Simulation summary

crystal; system; functional; remark; result
unsupported 8-cation-layer (011) slab cleaved from ferroelectric o-HfO2 (Pca21); [001] polar axis, added O coverage of 3 per 37 Å² on each face, bound as peroxide; PBEsol on r²SCAN+rVV10 geometries; "not checked against measurements; includes the effect of the field from its faces' net charge; rough, as the bare film leaves this phase"; adsorption energy per O atom as peroxide, relative to the bare film and O2 (negative if favorable) 0.646 eV
unsupported 4-cation-layer (001) slab cleaved from ferroelectric o-ZrO2 (Pca21); polar axis c, each side gains 2 H2O for every 27 Å² cell, face names follow the film's polarization when cut; HSE06 on r²SCAN+rVV10 geometries; "the same calculation in r2SCAN+rVV10 missed its lab check; the film left that phase as it relaxed, and what it became depends on the search; rough, as the bare film leaves this phase"; mean H2O uptake energy per molecule, relative to the adsorbate-free film (negative if downhill) -1.203 eV